{"formula": "KTlO", "sg": "#12", "xc": "HSE", "computed band gap [eV]": 1.84}
{"formula": "KNaS", "sg": "#129", "xc": "r²SCAN", "computed band gap [eV]": 3.11}